Computed values

| Compound | Space group | Case | Functional | Remark | Result |
|---|---|---|---|---|---|
| ferroelectric orthorhombic HfO2 | - | V_O-Ti_Hf pair, charge -2, spin 1, on the O site with 4 Hf at a mean 2.18 Å, about C1 symmetry, nucleus: Ti with 6 O at 2.19 to 2.36 Å, part of the defect and with the most spin | r2SCAN on HSE06 geometries | transition-metal guests' couplings missed their lab check; the electron may be partly the host's own; the orbital term is left out, and may be large; in a test radical the isotropic part was over 25% off the all-electron value | axial component of the ⁴⁷Ti hyperfine tensor, (A∥ − a_iso)/2 -2.88 MHz |
| an extra Fe atom in fluorosilicate glass (SiOF) with 7% F | - | charge 0, mean over cells' lowest sites | r²SCAN | this method missed its lab check; the glass is a bond-switching model | nearest-neighbour distance from Fe 1.79 angstrom |
| aqueous [TaO(C2O4)(OH)3]²⁻ ion | - | distorted octahedral, singlet, ligand bound by 2 carboxyl O; ligand, in any protonation state: oxalate | ωB97M-V/SMD//B3LYP-D4 with no outer waters | - | energy of the highest occupied molecular orbital -9.755 eV; lowest unoccupied MO energy (orbital may be spatially diffuse) 0.937 eV; implicit-solvent free energy of solvation -808.6 kJ/mol; dipole moment about the center of mass 8.21 D |
| zinc-blende ZnS(110), with one H2S for each top Zn, a third of them split into SH and H | - | loss peak (mostly the S-H stretch of weakly hydrogen-bonded SH2 bonded to Zn) in the infrared difference spectrum (after less before, reacting groups only, field normal to the surface, 20 cm-1 line width) of the step S-H* + HfCl4 → S-HfCl3* + HCl, 1.2 nm² cell | r2SCAN+rVV10 | not checked against measurements; the product may have lower forms | infrared (IR) absorption intensity lost per simulation cell, as for one line of the same height 21 km/mol |
| α-quartz SiO2(10-10) with 7.6 vicinal silanols per 100 Å² | - | etch step (*O)SiF3 + HCl(g) → *OH + SiClF3(g) (HCl breaking the last Si-O back bond; once the site has reacted with 2 HF), computational cell spanning 1.31 nm² in the surface plane | rev-vdW-DF2//r2SCAN+rVV10 | not checked against measurements | pre-reaction adsorption energy (negative = favorable) -0.39 eV; E(separated products) − E(separated reactants) 0.20 eV; reaction energy before product desorption (relative to isolated reactants) -0.02 eV; desorption energy of the gas-phase product 0.22 eV |
| adsorption system BHOC(CH3)(CHC(CH3)(O)) on platinum (111) | - | - | r2SCAN+rVV10//rev-vdW-DF2 | the same calculation in rev-vdW-DF2 missed its lab check | formation energy relative to BH3(g), H2O(g), CH4(g) and H2(g) 2.20 eV |
| HfZrO4 | Pc | W on Hf's site next to interstitial O, polar orthorhombic phase, Hf and Zr in alternate (001) planes, charge 0, at a 3-fold site of O, C1 symmetry, local vibrational mode: the 2nd highest of 2, mostly of atoms other than the defect's O | RPBE at r2SCAN's lattice | its lab check passed, but had no case like this; may lie within the host's longitudinal optical band | harmonic vibrational frequency 804 cm-1 |
| diamond-cubic Ge | Fd-3m | Cd on Ge's site, at the measured lattice, charge 0, spin 1, about C3v symmetry, nucleus: Ge with 4 Ge at 2.45 to 2.46 Å, 3.94 Å from the atom with the most spin, mean of 6 alike | HSE | probably depends on the cell's size; sensitive to the k-mesh | N↑ − N↓ in the atom's Voronoi cell 0.034 electrons; net s-electron spin within the atom's projector augmented-wave sphere 0.001 electrons; PAW-sphere p spin population of the atom 0.021 electrons; d-orbital spin population in the atom's PAW sphere 0.001 electrons |
| (-111)-oriented β-ZrF4 surface | - | ligand transfer F* + SiCl2(CH3)2 → Cl* + SiFCl(CH3)2, which hands Cl to a top Zr atom (originally bonded to 6 F), simulation cell with a 1.80 nm² cross-section parallel to the surface | r2SCAN+rVV10 | - | Bader charge on the reacting Zr atom in the transition state 2.85 e; Bader charge on the reacting F atom in the transition state -0.83 e; Bader charge on the reacting Si atom in the transition state 2.95 e; Bader charge on the reacting Cl atom in the transition state -0.62 e |
| gas-phase dissociative ionization e⁻ + RhCp(CO)(thf) → Rh(CO)(thf)⁺ + Cp + 2 e⁻ | - | thf: tetrahydrofuran | B2GP-PLYP-D3(BJ)//ωB97X-D3(BJ) | not checked against measurements; a ground state's spin is unsure | thermochemical onset at 0 K 9.94 eV |
| near-interface Si vacancy in Si3N4/Si(111) | - | depth 7.0 Å in Si (interface 1), site coordinated by 4 Si | TASK | one site in one model; a nearby site is lower; a lower state of another sort isn't counted; not converged with the cell's size; the same calculation in HSE06 missed its lab check | spacing of the (q/q−1) and (q+1/q) charge transition levels, U_eff = ε(q/q−1) − ε(q+1/q), at q = -1 0.31 eV |
| splitting of surface-bound CoCl2 into surface-bound CoCl and Cl on the Co/Si-terminated (100) face of CoSi already carrying 3.4 N(CH3)2 adsorbates per square nanometer | - | 1.17 nm² of surface per periodic cell | harmonic transition-state theory on rev-vdW-DF2 | this method missed its lab check on clean surfaces' barriers | log10 kf(200 °C) in s⁻¹ 8.5; log10 kf(300 °C) in s⁻¹ 9.3; log10 kf(400 °C) in s⁻¹ 9.9; common logarithm of the rate constant of the back reaction in s⁻¹ per site, at 300 °C and unit coverages 3.6; log₁₀ of the reaction probability per gas-surface collision at 300 °C, without blocking by the layer 0.0 |
| Al(111) (clean surface) | - | N atom (bonded to 2 C and Ti, and to Al of the surface; one of 2 alike) of intact adsorbed Ti(NMe2)4, adsorbed at an areal density of 0.91/nm² | PBEsol ΔSCF on r2SCAN+rVV10 geometries | its lab check passed, but had no case like this; partly dissociated, with a bond stretched by over 18% | EB(N 1s) (EF = 0, calibrated to one experimental line) 398.75 eV |
| Ir | No. 225 | randomly distributed substitutional Ar on Ir sites, 5.8 for every 100 atomic sites of the perfect crystal | GGA-PBEsol | - | calculated density 21.1 g cm⁻³; volume change relative to the perfect crystal with the same number of lattice sites (uncertainty at least 0.5 percentage points) 2.4 % |
| reaction Rh(cyclo[CH2CH2CHCHCH2CHCHCH])(acac)* → Rh(acac)* + cyclo[CH2CH2CHCHCH2CHCHCH]* on Rh(211) | - | acac: acetylacetonate | harmonic transition-state theory on rev-vdW-DF2 | this method missed its lab check on barriers; an adsorbate's ring lies on the surface, and has nearly left its metal | log10 kf(200 °C) in s⁻¹ 7.5; log10 kf(300 °C) in s⁻¹ 8.4; log10 kf(400 °C) in s⁻¹ 9.1 |
| amorphous Ga2O3 | - | Ga atom (with a share of the trapped electrons; neighbours O at 1.87, 1.88 and 1.91 Å; nearest metal Ga at 2.50 Å; 1.5 Å from the defect) at an O vacancy (charge 0; the missing O was bonded to 3 Ga; nearest metals Ga at 1.5 Å, Ga at 1.6 Å, Ga at 2.1 Å, Ga at 3.2 Å and Ga at 3.4 Å) | HSE06 on r2SCAN geometries | such values missed their lab check; a learned potential made the glass | gallium-71 quadrupolar coupling C_Q -20.1 MHz; quadrupolar asymmetry parameter ηQ 0.54 |
| amorphous In-Ga-Zn oxide (In:Ga:Zn = 5:1:3) | - | O atom (bonded to 2 In and 1 Ga; 3.95 Å from the defect) at an O vacancy with one H 2.5 Å away (charge -1; as H on metal; the missing O was bonded to 3 In and 1 Zn; the metals nearest to the vacant site are In at 1.6 Å, In at 1.8 Å, Zn at 2.7 Å, In at 2.7 Å and In at 3.3 Å) | HSE06 on r2SCAN geometries | such values missed their lab check; a learned potential made the glass; metals trap two of the electrons, and in HSE06 such forms are almost never as stable as charge +1 | ¹⁷O quadrupole coupling C_Q (eQV_zz/h) 6.03 MHz |
| NiAl | No. 221 | I bound to the Ni vacancy, 8 Al and 6 Ni around the iodine atom | r²SCAN | - | d_min(I-Al) 2.71 angstrom; d_min(I-Ni) 2.90 angstrom; off-center displacement of I from the vacancy at the nearest ideal Ni site 0.00 angstrom |
| interstitial Co in amorphous SrTiO3 | - | charge state 0, averaged over the lowest-energy site in each cell | PBEsol on r2SCAN geometries | not checked against measurements; a learned potential made the glass | dissolution energy relative to bulk Co 2.00 eV; solution energy relative to a free Co atom -3.82 eV |
| amorphous In-Ga-Zn-O (In:Ga:Zn = 2:3:1) | - | 36 Ga atoms, defect-free, melt-quenched sample 7 | r²SCAN | not checked against measurements; a learned potential made the glass | Ga 1s XPS binding energy shift from the all-Ga average (initial-state approximation, mean of the 28 sites coordinated to 4 O) -0.01 eV; Ga 1s XPS binding energy shift from the all-Ga average (initial-state approximation, mean of the 8 sites coordinated to 5 O) 0.03 eV |
| third TS in the aqueous-phase cleavage of the Zr-O bond of Zr(OH)3-OZr(OH)3 (a cluster model of ZrO2) by HF2⁻ anion with NH4⁺ cation | - | 3 further explicit waters, etchant at 1 mol/L, its parts already together, a path on which the metal first binds the new group; at this point: 2 H transfers | ωB97M-V/SMD//B3LYP-D4 | - | Zr(central)–O(leaving) Wiberg index 0.60; charge of the central Zr in Knizia's intrinsic atomic orbital scheme 1.81 e; partial charge on the leaving oxygen from intrinsic atomic orbital analysis -0.85 e |
| RhSi | No. 62 | suspended 0.84 nm diameter [001]-oriented nanowire, 26-atom Rh13Si13 repeat unit, axial transport at 300 K | PBEsol on rescaled r2SCAN geometries | not checked against measurements; partly reconstructed from the ideal cut | ballistic conductance at -0.2 eV relative to the Fermi level 2.73 G₀; ballistic conductance at -0.1 eV relative to the Fermi level 3.03 G₀; ballistic conductance at +0.1 eV relative to the Fermi level 2.52 G₀; ballistic conductance at +0.2 eV relative to the Fermi level 1.24 G₀ |
| Al7BN8 | Cm | K on B's site, an ordered alloy | HSE | the host's gap may be too narrow | (3+/+) transition level above the valence band 0.44 eV; (3+/+) transition level below the conduction band 4.61 eV; (+/0) donor level above the valence band 0.75 eV; donor ionization energy (+/0) 4.29 eV; acceptor ionization energy (0/-) 1.12 eV; (0/-) acceptor level below the conduction band 3.93 eV |
| oxidation of the Ge–Ge bond in the germanium cluster model GeH2(GeH3)–GeH3 by HO2⁻ in aqueous solution | - | single-step oxidation in 1 M etchant, 2 extra water molecules treated explicitly | ωB97M-V/C-PCM//B3LYP-D4 | this method missed its lab check; the change with temperature is unreliable; ωB97M-V's barriers for Ge and SiGe are far above those from measured etch rates | log10 of the Eyring rate constant per bond (s⁻¹) at 80 °C and 1 M etchant -4.9 |
| β-Si3N4(0001) surface with 6.0 OH and 6.0 NH groups per nm² | - | Cl atom (bonded to Si; accepting 2 H bonds from O) of intact adsorbed Si2Cl6, adsorbed at an areal density of 0.67/nm² | r2SCAN on r2SCAN+rVV10 geometries | the surface is metastable, as it has a lower form; partly dissociated, with a bond stretched by over 18%; a bond of the surface opens | ground-state q_Bader(Cl) -0.72 e; Cl Bader charge (core-hole state, incl. hole charge) 0.00 e; ΔN_Bader of the adsorbate (core-hole state minus ground state, overestimates charge transfer) 0.14 |
| HBr precursor or reactant on an unpassivated α-Al2O3(1-102) surface | - | coverage 0.82 per nm², reacted: split into Br (on Al) and H (on O), 1 Br-H bond opened | r2SCAN+rVV10 | not checked against measurements; other products may be lower | reactive adsorption energy from the gas (negative if exothermic) -2.05 eV |
| bare (110) facet of InP | - | band of the C-H stretch of CH3 bonded to N (the lower in wavenumber of 2 such; one mode per cell) at the reacting site after the step SiMe3(NMe2) → SiMe3* + NMe2*, cell covering 1.5 square nanometres | r2SCAN+rVV10 | not checked against measurements; the product may have lower forms | infrared intensity I⊥ (per cell, field perpendicular to the surface plane) 17 km/mol |
| anatase-phase TiO2 with phosphorus substituting for 4 of the titanium atoms and 1 titanium vacancy in 12 formula units | - | lowest in energy of the arrangements tried, relaxed to σij = 0, P1 space group, ideal anatase frame with a ≤ b, one domain, fixed-strain response at 0 K | r2SCAN+rVV10 with PBEsol's Born charges and ε∞ | this method missed its lab check; the anatase cell is partly reconstructed | effective dielectric constant along the b axis over a ±1 MV/cm field range 26.7; ΔPb at 1 MV/cm (stiffer polarity) 2.17 μC cm⁻²; Wst (1 MV/cm, E ∥ b, stiffer sense) 1.07 J/cm³; field-induced polarization at 1 MV/cm along b in the softer sense 2.37 μC cm⁻²; stored energy density U under an electric field of 1 MV/cm in the more polarizable sense along b 1.20 J/cm³ |
| 2H-MoTe2 | - | N_i | HSE | a lower state may be missing; this method missed its lab check on levels | zero-phonon energy for electron capture at a centre of charge +1 0.84 eV; relaxation energy for electron capture in charge state +1 0.05 eV; emission peak energy for radiative electron capture in charge state +1 0.80 eV; emission FWHM at 300 K for electron capture in charge state +1 0.11 eV |
| pristine (110) face of RuAl | - | ordered monolayer of the carboxylic acid C3H6O2 (R-COOH → RCOO* + ½ H2, R = ethyl), molecular coverage 5.32 nm⁻², 2 per periodic cell | BEEF-vdW on rev-vdW-DF2 geometries | this kind of calculation missed its lab check; r2SCAN+rVV10's magnetism here may be an artefact; such changes were mostly too negative | work function change upon coating -1.38 eV |
| ferroelectric LiTaO3 | No. 161 | Br_O | r2SCAN with HSE06 band edges | a further charge may be stable; this method missed its lab check | maximum stable charge state 5 e; lowest stable charge state q 0.00 e |
| 4H-SiC(000-1) with one H per top C atom, after an uptake of 8.1 H nm⁻² | - | simulation cell with a 0.98 nm² cross-section parallel to the surface | r2SCAN+rVV10 | a rebuilt layer, which a real surface needn't reach; on the hexagonally stacked one of this polytype's two terraces | mean net atomic charge (Bader) of added H with 1 C neighbours -0.01 e; mean length of the H-C bonds formed by added H with C coordination number 1 1.084 angstrom |